Simulation summary

With ωB97M(2)//PBE0-D3(BJ), we obtain for the gas-phase reaction Hf(OMe)4 + NH3 → Hf(NH2)(OMe)3 + MeOH (remark: not checked against measurements; the saddle lies below the separated products; the barrier from the reactants' complex may be much higher) a Δ‡H (one step, 298 K, from separated reactants) of 36.2 kJ/mol.
Calculations on the protonolysis reaction BCl3(g) + HN(CH3)2(g) → BCl2N(CH3)2(g) + HCl(g) with PW6B95-D3(BJ)//ωB97X-D3(BJ) (remark: the same calculation in ωB97M-V missed its lab check on activation energies) yield an enthalpy of the singlet transition state relative to the separated reactants at 298 K of -2.4 kJ/mol.
With r2SCAN-D4//PBE0-D3(BJ), we obtain for the gas-phase reaction ZrCl3(OiPr) → ZrCl3(OH) + propene (remark: not checked against measurements) a ΔH‡ (298 K), one step of 208.5 kJ/mol.
With RPBE//PBE0-D3(BJ), we obtain for the gas-phase reaction Si(CH3)3(OC(CH3)(CHC(CH3)(O))) → Si(CH2)(CH3)(OC(CH3)(CHC(CH3)(O))) + CH4 (remark: the same calculation in ωB97M-V missed its lab check on main-group barriers) an enthalpy of activation at 298 K for a single step of 294.4 kJ/mol.